Calculated properties

Task: estimate the HSE06 result for N replacing O near the interface of an amorphous SiO2 layer on amorphous InGaZnO4 (distance to interface 1 = 0.3 Å, in a-SiO2, nearest neighbors 1 × In, 1 × Si, 1 × Zn) (remark: one site in one model; this method missed its lab check).
Answer: Fermi-contact term A_iso for N-14, atom of highest spin density, q = +3 36.2 MHz

Task: estimate the HSE06 result for a near-interface Ga vacancy, SiO2 on the polar faces of Al0.25Ga0.75N (Al0.25Ga0.75N (000-1) N-face against SiO2, interface 2, 3.9 Å into Al0.25Ga0.75N, site bonded to 4 N) (remark: one site in one model; this method missed its lab check).
Answer: Fermi-contact term A_iso for N-14, atom of highest spin density, q = -1 18.5 MHz